Calculated properties

[ωB97M-V//r2SCAN+rVV10] amorphous HfO2 with 6.7×10¹⁴ OH/cm², reaction HfCl4 → HfCl3* + Cl* at a full inhibitor layer of hexafluoroacetylacetone (enol) (bound by Hhfac + OH* → C5HO2F6* + H2O; 2.5 per nm²), less one molecule per cell,, surface cell area 1.19 nm² (remark: not checked against measurements; one patch of a glass that a learned potential made; the reference layer relaxed to a lower form): transition-state energy (relative to the separated reactants) = -1.34 eV, activation barrier (from the adsorbed state) = 0.46 eV, shift of the transition-state energy by the inhibitor (inhibited less uninhibited surface, each at its best site) = 1.21 eV, reaction energy (from the separated reactants to the adsorbed products) = -2.21 eV
[r2SCAN+rVV10] bare TiN(100), reaction Y(MeCp)3 → C18H20Y* + H* (by C-H scission, on the surface's metal atoms; Y(MeCp)3 = tris(methylcyclopentadienyl)yttrium) at a full inhibitor layer of aniline (bound by aniline → C6H6N* + ½ H2; 4.5 per nm²), 1.78 nm² cell (remark: not checked against measurements; a product has no bond to the surface, and might desorb; other bonds change too): reaction energy (from the separated reactants to the adsorbed products) = 1.14 eV